Calculated properties

r2SCAN + SOC gives VCrPd6 (P4/mmm) a magnetic anisotropy constant of 0.16 MJ/m³ and a magnetic anisotropy energy of 0.060 meV per magnetic atom.